[PBE+D3(BJ)] edgarbaileyite (Hg₆Si₂O₇), +1.6% uniaxial strain along [100]: mean electron effective mass = 0.65 electron masses
[vdW-DF] tetragonal Ba₂HfZrO₆ (space group P4/mmm, no. 123), at 1.5 GPa: mean electron effective mass = 0.50 electron masses
[PBEsol] monoclinic Ga₃AlP₃As (space group Cm, no. 8), -1.5% biaxial strain in the (010) plane: mean electron effective mass = 0.37 electron masses
[r2SCAN] tetragonal Cs₂Pb₂Cl₃Br₃ (space group P-4m2, no. 115): mean electron effective mass = 0.26 electron masses
[GLLB-SC] rock-salt LiF: mean electron effective mass = 0.91 electron masses
[PBEsol] Mg3Zn5O8 (space group P3m1), +4.5% shear strain between [11-20] and [0001]: mean electron effective mass = 0.23 electron masses
[PBEsol] tetragonal ordered In₀.₅Sc₀.₅N (space group P4/mmm, no. 123): mean electron effective mass = 0.09 electron masses
[GFN1-xTB (tight binding)] 21R-SiC (space group R3m, no. 160), +1.5% biaxial strain in the (11-20) plane: mean electron effective mass = 0.59 electron masses [lab value: unstrained SiC (α, wurtzite, P63mc): electron mass 0.6 m_e]
[LDA] trigonal Li₂SnF₆ (space group P-31m, no. 162): mean electron effective mass = 0.79 electron masses
[PBE] PtSe₂, sheet: mean electron effective mass = 0.28 electron masses
[PBE] BaCaTi2O6 (space group P4/mmm), at 12 GPa: mean electron effective mass = 0.56 electron masses
[rVV10] monoclinic ZnSiSe₃ (space group Cm, no. 8), at 2 GPa (remark: doubtful): mean electron effective mass = 0.92 electron masses
[AM05] TaNbO5 (space group Pmc21), -1.5% uniaxial strain along [010]: mean electron effective mass = 0.72 electron masses
[PBEsol] monoclinic Sr₃Pb₃Nb₄S₁₆ (space group C2/m, no. 12): mean electron effective mass = 0.91 electron masses
[r2SCAN] BaCdMgTeO6 (space group F-43m): mean electron effective mass = 0.26 electron masses
[PBEsol] ScZnGaO4 (space group R3m), on the lattice of ScZnInO4: mean electron effective mass = 0.23 electron masses
[PBEsol] tetragonal Sr₂HfPbO₆ (space group P4/mmm, no. 123): mean electron effective mass = 0.22 electron masses
[PBEsol] tetragonal YScInN₃ (space group I4mm, no. 107), +2% biaxial strain in the (100) plane, other dimensions held (remark: doubtful): mean electron effective mass = 0.29 electron masses
[rVV10] tetragonal PbCdPF (space group P4/nmm, no. 129): mean electron effective mass = 0.25 electron masses
[GLLB-SC] GeSi3O8 (space group C2/m): mean electron effective mass = 0.50 electron masses
[PBE] Ge3Si3N8 (space group C2), +4.5% shear strain between [010] and [001]: mean electron effective mass = 0.41 electron masses
[PBE] rock-salt SrO: mean electron effective mass = 0.52 electron masses [lab value: electron mass 0.77 m_e (polaron, Hall mobility)]
[PBE] monoclinic SiGeN₂O (space group Cc, no. 9), -1% uniaxial strain along [100]: mean electron effective mass = 0.43 electron masses
[SCAN] tetragonal ScInAl₂N₄ (space group P4/mmm, no. 123) (remark: doubtful): mean electron effective mass = 0.33 electron masses